We ran transition-state theory on rev-vdW-DF2//r2SCAN+rVV10 on the reaction C10H23OSi* + H* → C10H24OSi at a full inhibitor layer of (dimethylamino)dimethyl(octyl)silane (bound by SiMe2(nOct)(NMe2) + H* → SiC10H23* + C2H7N; 2.8 per nm²) on amorphous SiO2 with 4.1 OH per nm² (1.45 nm² cell) (remark: r2SCAN+rVV10 missed its lab check on layers' densities and losses; a higher saddle may lie on the way; an unconfirmed saddle; one patch of a glass that a learned potential made; the slab has a lower form; with estimated vibrations) and found that its E_a(forward, 250 °C) in the Arrhenius rate law is 1.72 eV, its log10 k_fwd (k_fwd in s⁻¹) at 250 °C is -3.1 and its common logarithm of the rate coefficient for the reverse process (per second) at 250 °C is 12.4.
When methoxo(methyl)bis(methylcyclopentadienyl)hafnium adsorbed on amorphous Si3N4 with 4.3 F and 4.3 NH per nm² (1.16 nm² cell) is calculated with transition-state theory on HSE06-D3(BJ)//r2SCAN+rVV10 (remark: not checked against measurements; one patch of a glass that a learned potential made; the slab has a lower form), the Arrhenius parameter E_a of molecular desorption at 250 °C is 1.06 eV, the log10 k_des (k_des in s⁻¹) for desorption of the intact molecule at 150 °C is 6.4, the log10 k_des (k_des in s⁻¹) for desorption of the intact molecule at 250 °C is 8.8, the log10 k_des (k_des in s⁻¹) for desorption of the intact molecule at 350 °C is 10.4 and the log10 k_des (k_des in s⁻¹) for desorption of the intact molecule at 450 °C is 11.6.